Computed values

compound; space group; case; functional; computed E_gap [eV]
wurtzite-derived ZnSiN2(010) slab; -; 9.4 Å thick film; HSE06@PBE; 3.96
Ge4S2SeTe; Pm; sheet, 2 layers; HSE06@PBE; 1.32
Pb3SnO4; Pm; -; HSE06@PBE; 2.37
AlBN2(11-20) slab; P3m1; 7.1 Å thick film; HSE06; 3.62